According to DFT (r2SCAN), InAu$_{4}$Y in #65 has an average Y Bader charge of 1.80 e, an average Au Bader charge of -0.65 e and an average In Bader charge of 0.79 e.

At the r2SCAN+rVV10 level, MgPTe$_{3}$ in #148 shows a ⟨V$_{Bader}$⟩(Mg) of 6.7 Å^3, a ⟨V$_{Bader}$⟩(P) of 18.9 Å^3 and a ⟨V$_{Bader}$⟩(Te) of 41.4 Å^3.

At the DFT (r2SCAN) level, Mo$_{3}$Ta$_{2}$ in #166 shows an unscreened intraband plasma energy of 6.26 eV, a minimum Drude plasma frequency over polarization directions of 5.77 eV, a lowest plasmon excitation energy of 10.90 eV, a percentage of solar radiation absorbed by an opaque slab of 36 %, a fraction of daylight transmitted by a 10-nm-thick film of 17 % and a bandwidth of hyperbolic dispersion of 0.00 eV.

According to DFT (r2SCAN), ZnAuZr in #71 has a L* of 83, a CIELAB a* of 0.00, a CIE 1976 b* coordinate of 7 and a CIE 1976 a,b chroma of 7.

At the DFT (r2SCAN) level, Y5Pt2Au in I4/mcm shows a maximum ρλ over the transport axes of 27.3 ×10⁻¹⁶ Ω m² and a current spin polarisation P of -1 %.

According to DFT (r2SCAN), Pd$_{9}$Nb$_{2}$Zr in #139 has a V$_{zz}$ at the Zr nucleus of -4.30 ×10²¹ V/m², a η$_{Q}$(Zr) of 0.00, a Zr quadrupolar coupling magnitude of 18.3 MHz, a highest NQR transition frequency for Zr of 5.48 MHz, a V$_{zz}$ at the Nb nucleus of -3.45 ×10²¹ V/m² and a η$_{Q}$(Nb) of 0.00.

At the DFT (r2SCAN) level, TbNd$_{2}$Rb$_{3}$O$_{6}$ in #12 shows a ⟨V$_{Bader}$⟩(Rb) of 24.1 Å^3, a ⟨V$_{Bader}$⟩(Nd) of 17.3 Å^3, a ⟨V$_{Bader}$⟩(Tb) of 14.6 Å^3 and a ⟨V$_{Bader}$⟩(O) of 16.5 Å^3.

According to r2SCAN+rVV10, Bi$_{2}$AuSr$_{2}$ in #12 has an optical reflectivity R at 450 nm of 44 %, an optical reflectivity R at 550 nm of 44 %, an optical reflectivity R at 633 nm of 44 % and an optical reflectivity R at 650 nm of 44 %.

At the r2SCAN+rVV10 level, PuNiRbSe$_{3}$ in #11 shows a formation enthalpy of -1.29 eV/atom.

According to hybrid DFT (HSE06), Sn$_{2}$CaS$_{4}$ in #62 has a theoretical electronic band gap of 1.98 eV.

According to r2SCAN+U, Na2PuO3 in C2/c has a theoretical smallest direct gap of 1.77 eV and a theoretical band gap with SOC of 1.56 eV.

According to DFT (r2SCAN), MgRu2Ga2 in P4/mbm has a L* of 78, a CIELAB a* of 3, a CIE 1976 b* coordinate of 11 and a CIE 1976 a,b chroma of 12.